DFT results

Formula, Symmetry, Case, Functional, Remark, Result
C, Fd-3m, "Ag on C's site, in its lowest form at each charge", HSE06, the spin is unsure, "defect level E(+1/0) − Ev, hydrostatic strain with ΔV/V₀ = -1.5% 1.467 eV; defect level E(+1/0) − Ev, hydrostatic strain with ΔV/V₀ = +1.5% 1.426 eV; defect level (+1/0) above Ev with -2% biaxial strain in the (001) plane, in the energetically preferred orientation 1.417 eV; defect level (+1/0) above Ev with +2% biaxial strain in the (001) plane, in the energetically preferred orientation 1.229 eV; Fermi level above EV at which the stable charge state changes between +1 and 0, for the lowest-energy defect orientation at -1% strain under uniaxial stress along [110] 1.469 eV; Fermi level above EV at which the stable charge state changes between +1 and 0, for the lowest-energy defect orientation at +1% strain under uniaxial stress along [110] 1.420 eV"
the reaction SiHBr2* → SiBr2* + H* on Si-terminated C49-TiSi2(021) (axes a < c < b), -, -, r²SCAN+rVV10//rev-vdW-DF2, the same calculation in rev-vdW-DF2 missed its lab check, barrier height from the adsorbed reactant to the transition state 0.52 eV
"bare, unpassivated amorphous InGaZnO₄", -, "surface O atom (bonded to Zn, and to Ta of the adsorbate; 0.3 Å below the adsorbate-free surface's top heavy atom) beside the adsorbed product of the step Ta(NMe2)5 → Ta(NMe2)4* + NMe2*, surface coverage 0.86 nm⁻²", HSE06 ΔSCF on r²SCAN+rVV10 geometries, "its lab check passed, but had no case like this; one small patch, and a learned potential made the glass; the product may have lower forms", "EB(O 1s) (adsorbate-free surface E_vac = 0, calibrated to one experimental line) 535.69 eV; O 1s binding energy shift relative to the substrate peak -0.36 eV"
Al(CH₃CH(CH₂)CH₃)F₂* on Al/Ir-terminated IrAl(110), -, -, RPBE//rev-vdW-DF2, the same calculation in rev-vdW-DF2 missed its lab check on binding energies, "adsorption Gibbs free energy ΔG_ads(T, p) at T = 200 °C and p = 10 Pa, harmonic approximation 0.25 eV; adsorption Gibbs free energy ΔG_ads(T, p) at T = 300 °C and p = 10 Pa, harmonic approximation 0.55 eV; adsorption Gibbs free energy ΔG_ads(T, p) at T = 400 °C and p = 10 Pa, harmonic approximation 0.83 eV"
silicon-doped InP (F-43m) with a dopant concentration of 7.3×10²⁰ atoms/cm³ (3.7% of the phosphorus replaced), -, "r2SCAN+rVV10-optimized lattice of the undoped material, ordered uncharged dopants", r²SCAN, not checked against measurements, "change in the hole Fermi energy due to spin-orbit coupling (measured down from the valence band edge, rigid-band undoped host, same hole count) 0.027 eV"
SiBrI adsorbed on the Si-terminated (101̄1) surface of hexagonal MoSi₂, -, -, r²SCAN+rVV10//rev-vdW-DF2, "the same calculation in rev-vdW-DF2 missed its lab check; the surface itself rearranges; some starts fell apart, so it may be short-lived", "formation energy relative to HBr(g), SiH₄(g), HI(g) and H₂(g) -2.84 eV"
the reaction Sc(Me-amd)Cp2* + H* → ScCp2* + HMe-amd* on Al/Sc-terminated Al3Sc(111), -, "HMe-amd: N,N'-dimethylacetamidine, Me-amd: N,N'-dimethylacetamidinate", optB88-vdW//rev-vdW-DF2, this method puts whole depositions too far uphill, "surface reaction energy ΔE, each adsorbate in its own cell 0.16 eV"
W substituted at the Cu position in non-crystalline Cu₅₀Ta₅₀, -, site-averaged, PBEsol on r²SCAN geometries, not checked against measurements; a learned potential made the glass; only 1 site gave a value; sites were chosen for an easy hop of the host's atom, solute–vacancy binding energy for an adjacent Cu vacancy (positive = attraction) -0.11 eV; energy barrier for hopping into an adjacent Cu vacancy 1.13 eV
CH₃Cl adsorbed on NiAl(110) exposing both Al and Ni atoms, -, -, detailed balance with unit sticking on rev-vdW-DF2, this method missed its lab check on binding energies, log10 of the rate constant for desorption in s⁻¹ at 200 °C 11.6; log10 of the rate constant for desorption in s⁻¹ at 300 °C 12.0; log10 of the rate constant for desorption in s⁻¹ at 400 °C 12.2
N_O in amorphous In-Ga-Zn-O (In:Ga:Zn = 5:1:6), -, O site with Zn–O bonds of 1.97 and 2.33 Å and In–O bonds of 2.05 and 2.12 Å before substitution, r²SCAN, "a learned potential made the glass; not checked against measurements, and a related check on crystals missed; a single hole may be bound too weakly; one site in one model", (+1/0) defect level below the bottom of the conduction band 0.47 eV; (0/-1) defect level below the bottom of the conduction band 0.41 eV; (+1/0) defect level above the top of the valence band 0.64 eV; (0/-1) defect level above the top of the valence band 0.70 eV
Rh, Fm3̄m, "(111)[1̄1̄2] shear loading, all other σij = 0", PBEsol, -, true shear stress at a shear strain of 21% 22.3 GPa; true shear stress at a shear strain of 24.5% 22.0 GPa; true shear stress at a shear strain of 28% 20.8 GPa
ZrN, Fm3̄m, "isolated 0.4 nm thick (111) slab, 3 atomic planes, both outermost planes Zr, [101̄] transport at 300 K", RPBE on rescaled r²SCAN geometries, not checked against measurements, ballistic electrical conductance per unit transverse length 5.46 G₀/nm; Sharvin conductance per unit cross section GSh/A 1.06 ×10¹⁵ S/m²; (G_bal/A)/(G_bal/A)_bulk 0.952; conductivity normalised by its bulk value at the same constant τ 0.469; G↑/(G↑ + G↓) in the ballistic limit (↑ = majority spin) 28 %
gas-phase reaction Hf(OSiMe3)4 → Hf(OSiMe3)3 + OSiMe3, -, -, a collision-limit estimate on ωB97M(2)//PBE0-D3(BJ), not checked against measurements, "maximum possible log10 k∞ at 200 °C, k∞ in s⁻¹ -43.4; maximum possible log10 k∞ at 300 °C, k∞ in s⁻¹ -32.1; maximum possible log10 k∞ at 400 °C, k∞ in s⁻¹ -24.2"
amorphous phase of In-Ga-Zn-O with 4:1:1 cation stoichiometry, -, "O atom (bonded to 3 In at 2.03 to 2.12 Å), quenched sample no. 4, free of defects", HSE06 on r²SCAN geometries, such values missed their lab check; a learned potential made the glass, NQCC C_Q for ¹⁷O 4.54 MHz
Al(N(CH₃)₂)Br₂* → AlBr₂* + N(CH₃)₂* on the Al-terminated Al₃Ti(110) surface, -, -, RPBE//rev-vdW-DF2, -, barrier height from the adsorbed reactant to the transition state 0.81 eV; transition-state energy relative to the gas-phase reactant -0.51 eV
ScAl7N8, Cm, "interstitial Zn, an ordered alloy, with the pure elements as reservoirs", r²SCAN with HSE06 band edges, a lower state may be missing; not checked against measurements, formation energy with the Fermi level at midgap 4.37 eV; equilibrium charge state for a mid-gap Fermi level 2 e